{"compound": "defect chalcopyrite zinc aluminum selenide", "method": "DFT (r2SCAN)", "3d orbital population per Zn atom (occupied states)": 10, "VBM-referenced center of mass of the occupied Zn 3d partial DOS [eV]": -6.12, "3p orbital population per Al atom (occupied states)": 1.7, "4p orbital population per Se atom (occupied states)": 4.7, "VBM-referenced center of mass of the occupied Se 4p partial DOS [eV]": -2.09}